Task: estimate the HSE06 result for Ca on Al's site next to Zn on Al's site in wurtzite AlN in P63mc (charge -1, spin 1/2, about Cs symmetry, nucleus: N with 2 Al at 1.85 to 1.86 Å, 1 Zn at 2.03 Å and 1 Ca at 2.19 Å, with the most spin).
Answer: smallest-magnitude principal value of the ¹⁴N hyperfine tensor -11.3 MHz, nitrogen-14 hyperfine interaction tensor eigenvalue with the middle absolute value -12.0 MHz, largest-magnitude principal value of the ¹⁴N hyperfine tensor 94.2 MHz and core polarisation term of the ¹⁴N isotropic HFCC -35.2 MHz

Task: estimate the PBE0-D3(BJ)//ωB97X-D3(BJ) result for the gas-phase dissociative ionization e⁻ + BH(iPr)2 → BH(iPr)⁺ (rearranged) + iPr + 2 e⁻ (remark: not checked against measurements).
Answer: thermochemical onset at 0 K 10.59 eV

Q: What does r2SCAN give for near-interface Zn_Al in an a-Al2O3/a-InGaZnO4 stack (2.0 Å into the amorphous Al2O3 from interface 2, at a site bonded to 4 O) (remark: one site in one model; a metastable level in HSE06; the glass itself may hold the carrier; the same calculation in HSE06 missed its lab check)?
A: The 0/-1 trap level above the valence band edge of amorphous InGaZnO4 is 0.24 eV.

Task: estimate the r2SCAN result for Sb on Hf's site in HfC in Fm-3m (remark: not checked against measurements).
Answer: defect formation energy of dissolved Sb, chemical potentials fixed by bulk Sb and bulk Hf 6.91 eV

Task: estimate the LAK with a full core hole on r2SCAN geometries result for an O atom (neighbours Zn at 1.90 Å (which has 4 O), Zn at 1.98 Å (4 O), Zn at 2.04 Å (4 O), Zn at 2.05 Å (5 O)) in indium zinc oxide (amorphous, 1 In per 3 Zn) (defect-free, quenched sample 5, 1 eV broadening, energy scale calibrated to ZnO's measured peak) (remark: such values missed their lab check; a learned potential made the glass).
Answer: leading-edge position of the O K-edge XAS at σ_abs = 0.25 Mb 531.93 eV, O K-edge XAS centroid (528–548 eV) 538.63 eV, oxygen K-edge absorption peak energy (1st of 4 peaks) 535.2 eV, energy position of oxygen K-edge XANES peak 2 of 4 540.0 eV, photon energy at the 3rd of 4 O K-edge absorption maxima 541.9 eV and oxygen K-edge absorption peak energy (4th of 4 peaks) 546.8 eV

Q: What does r2SCAN+rVV10 give for a free-standing (001) film of 6 cation layers cut from tetragonal (P42/nmc) HfO2 (indexed on a 3.6 × 3.6 × 5.2 Å cell, with 1 NH3 taken up on each face per 25 Å² cell) (remark: not checked against measurements; the film left that phase as it relaxed, and what it became depends on the search; sensitive to the arrangement of H; the k-mesh can miss a band edge)?
A: The energy from the valence band maximum to the vacuum level (average of both surfaces) is 5.29 eV.

Q: What does DD-RSH-CAM give for P_Zn in cubic MgZn3Se4 in P-43m (an ordered alloy)?
A: The maximum stable charge state is 3 e.

Task: estimate the HSE06 on r2SCAN geometries result for a Zn atom (bonded to 4 O at 1.89 to 2.13 Å) in amorphous Ga-Zn oxide (Ga:Zn = 1:2) (defect-free, quenched sample 5) (remark: such values missed their lab check; a learned potential made the glass).
Answer: zinc-67 quadrupolar coupling C_Q -25.4 MHz

Q: What does r2SCAN on r2SCAN+rVV10 geometries give for a freestanding ZrO2 membrane with (-111) faces and 6 cation layers, derived from the monoclinic P21/c polymorph (with 2 H2O taken up on each face, doped with 2 Y for Zr and 1 O vacancy per 44 Å² cell, dopants in the outermost cation layer) (remark: not checked against measurements; sensitive to the arrangement of H)?
A: The doping-induced shift of the dopant-side vacuum level relative to the far-side vacuum level is -1.46 eV.

Q: What does optB88-vdW//rev-vdW-DF2 give for the reaction Al(N(CH3)2)3* → Al(N(CH3)2)2* + N(CH3)2* on Al-terminated θ-CuAl2(001) precovered with 21.9 Cu per nm² (1.83 nm² cell) (remark: the same calculation in rev-vdW-DF2 missed its lab check on clean surfaces' barriers; the surface itself rearranges; the layer has a lower arrangement that the search missed; the layer rearranges into a lower form than its reference; the layer is metastable)?
A: The activation energy from the adsorbed reactant is 0.77 eV.

Q: What does r2SCAN on HSE06 geometries give for Y_Ge in α-quartz GeO2 (charge 0, spin 1/2, about C1 symmetry, nucleus: Ge with 4 O at 1.70 to 1.77 Å, 4.03 Å from the atom with the most spin) (remark: a lower, rearranged state exists)?
A: The e²qQ/h of ⁷³Ge is 29.6 MHz and the integrated spin magnetization in the atom's Voronoi volume is -0.001 electrons.

Task: estimate the r2SCAN result for an O atom (bonded to 2 Ga and 1 Zn at 1.82 to 1.97 Å) in amorphous Ga-Zn oxide (Ga:Zn = 1:1) (defect-free, quenched sample 8) (remark: such values missed their lab check; a learned potential made the glass).
Answer: NQCC C_Q for ¹⁷O 5.69 MHz and asymmetry η_Q of the quadrupole coupling tensor 0.57

Task: estimate the r2SCAN+rVV10 result for an isolated Bi atom on 2×1-reconstructed Si(100) with each dimer atom capped by one Cl.
Answer: minimum adatom–Cl distance at the TS of the lowest-barrier hop 3.73 angstrom, height above the topmost atom of the clean surface at the saddle point of the lowest-barrier hop 3.14 angstrom, net atomic charge from Bader analysis at the saddle of the easiest hop 0.06 e and absolute Hirshfeld spin moment of the adatom at the saddle point of the easiest hop 2.85 Bohr magnetons

Q: What does r2SCAN give for N_O in rutile SnO2 (net spin 2 μB at charge +1 and 1 μB at charge 0) (remark: one charge is never the lowest (negative U); one charge would lose its carrier to a band; such energies were too low in their lab check)?
A: The vertical photoluminescence energy for electron capture at charge +1 is 1.41 eV and the E_abs for hole photoemission to the valence band from q = +1 (vertical) is 0.36 eV.

Q: What does r2SCAN molecular dynamics give for the recoil ejection of Pd from the surface of bare Pd(111) (kick along the outward normal to the Pd atom, which has 9 Pd-Pd bonds to the surface and is outermost, 0.79 nm² cell at 0 K) (remark: not checked against measurements; r2SCAN probably overstates the slab's magnetism)?
A: The estimated final outward KE of ejected Pd following a recoil of 5.729 eV is 0.24 eV and the estimated final outward KE of ejected Pd following a recoil of 7.605 eV is 2.17 eV.

Q: What does r2SCAN give for interstitial Mn in Pd2Si in P-62m?
A: The Mn Bader charge is 0.83 e, the Mn magnetic moment is 4.07 Bohr magnetons, the V_rel is 17.5 Å3, the shortest manganese-palladium distance is 2.50 angstrom and the shortest manganese-silicon distance is 2.61 angstrom.